First-principles data

Calculations on K2TiO3 in Cmcm with r2SCAN+U yield an elastic shear modulus of 28 GPa and a Young modulus of 72 GPa.
With r2SCAN+rVV10, we obtain for Zn2Sn2Sb3P in C2 an elastic shear modulus of 30 GPa and a Young modulus of 77 GPa.
With r²SCAN, we obtain for MnIr6Ga5 in Immm an elastic shear modulus of 94 GPa and a Young modulus of 250 GPa.
Calculations on CuPt2Se4 in P2/m with r2SCAN+rVV10 yield an elastic shear modulus of 34 GPa and a Young modulus of 90 GPa.
Calculations on SnMgBi2O6 in R3, rhombohedral with r2SCAN+rVV10 yield an elastic shear modulus of 48 GPa and a Young modulus of 124 GPa.
With r²SCAN, we obtain for AlCuZr4 in P-6m2, hexagonal an elastic shear modulus of 41 GPa and a Young modulus of 108 GPa.
With r2SCAN+rVV10, we obtain for CuKTe in P63/mmc, hexagonal an elastic shear modulus of 23 GPa and a Young modulus of 56 GPa.
Calculations on PbPrNa in P63/mmc, hexagonal with r²SCAN yield an elastic shear modulus of 23 GPa and a Young modulus of 58 GPa.
With r2SCAN+U, we obtain for MgVO2 in R-3m an elastic shear modulus of 121 GPa and a Young modulus of 295 GPa.
With r2SCAN+D4, we obtain for SiTeS in P21/c, monoclinic an elastic shear modulus of 11 GPa and a Young modulus of 26 GPa.
With r2SCAN+rVV10, we obtain for MgSHI in P63mc, hexagonal an elastic shear modulus of 12 GPa and a Young modulus of 31 GPa.
As measured, Ge2S3 (amorphous) has a shear modulus of 10.46 GPa (glass, listed for glass transition range). With r2SCAN+D4, we obtain for Ge2S3 in C2, monoclinic an elastic shear modulus of 11 GPa and a Young modulus of 28 GPa.
With r²SCAN, we obtain for scandium nickel borocarbide (ScNi2B2C) in I4/mmm, tetragonal an elastic shear modulus of 77 GPa and a Young modulus of 206 GPa.
With r²SCAN, we obtain for ScTiAs in I4/mmm an elastic shear modulus of 74 GPa and a Young modulus of 183 GPa.
With r2SCAN+rVV10, we obtain for TiHf2O6 in P42/mnm, tetragonal an elastic shear modulus of 111 GPa and a Young modulus of 288 GPa.
With r²SCAN, we obtain for Cu3SrAs2 in C2/m, monoclinic an elastic shear modulus of 35 GPa and a Young modulus of 89 GPa.
Calculations on Cr4Ti2O9 in Cc with r2SCAN+U yield an elastic shear modulus of 85 GPa and a Young modulus of 225 GPa.
Calculations on SrAs2O6 in P63/mcm, hexagonal with r²SCAN yield an elastic shear modulus of 63 GPa and a Young modulus of 161 GPa.
Calculations on MnLa4OS6 in P63mc, hexagonal with r²SCAN yield an elastic shear modulus of 30 GPa and a Young modulus of 79 GPa.
With r²SCAN, we obtain for GaPt2Mg4Ge in P-6m2, hexagonal an elastic shear modulus of 59 GPa and a Young modulus of 148 GPa.
Calculations on Mn2VO5 in Pnma with r²SCAN yield an elastic shear modulus of 49 GPa and a Young modulus of 131 GPa.
Calculations on FeNa3O3 in P21/c, monoclinic with r²SCAN yield an elastic shear modulus of 33 GPa and a Young modulus of 85 GPa.
With r²SCAN, we obtain for Gd2Fe12P7 in Pm an elastic shear modulus of 75 GPa and a Young modulus of 187 GPa.
Calculations on GaGd in Cmcm, orthorhombic with r²SCAN yield an elastic shear modulus of 40 GPa and a Young modulus of 100 GPa.